First-principles data

amorphous phase of In-Ga-Zn-O with 1:4:1 cation stoichiometry, O atom (bonded to 1 In, 1 Ga and 1 Zn; to 1 In, 2 Ga and 1 Zn without the defect; 3.85 Å from the defect) at interstitial H (charge -1; as a hydroxyl; nearest metals Ga at 2.5 Å, In at 2.7 Å, In at 2.8 Å, In at 3.2 Å and Ga at 3.2 Å) | r²SCAN (remark: not checked against measurements; a learned potential made the glass; metals trap two of the electrons, and in HSE06 such forms are almost never as stable as charge +1; without the cell's charged background, about 0.2 eV higher per unit of positive charge; with the core hole its sign may differ) | initial-state O 1s binding-energy shift (relative to its element's mean in the defect-free film) -0.44 eV | initial-state O 1s binding-energy shift (relative to the same atom without the defect) -0.41 eV
aqueous reaction HOOCCOOH + Mo(O)2(OH)(OMo(O)2(OH)) → Mo(O)2(OH)(OC(O)(C(O)(OH))) + Mo(O)2(OH)2, pure water as a continuum only, non-dissociated solutes at 1 mol/L | LC-ωPBE-D3(BJ)/SMD//B3LYP-D4 (remark: checked against only a few measurements) | Gibbs energy of reaction at 25 °C 31.0 kJ/mol